Simulation summary

formula; space group; case; theory; result
WNbS2Se2; P3m1; -; rev-vdW-DF2; near-Fermi-level density of states (DOS, window half-width ≈ 0.2 eV) 0.474 states/eV per atom
Tb3Al; Pm-3m; -1% uniaxial strain along [111]; rSCAN; magnetic moment 4.94 Bohr magnetons per atom
ceria (cerium(IV) oxide); -; +3% uniaxial strain along [111]; PBE+D3; "strain energy per atom 4.958 meV per atom; uniaxial stress σ (positive in tension) 3.885 GPa"
matlockite-type yttrium oxide chloride; -; +1.12% shear strain between [001] and [100]; PET-MAD-S 1.6 (machine-learned potential); "strain energy per atom 0.219 meV per atom; shear stress σ_s 0.368 GPa"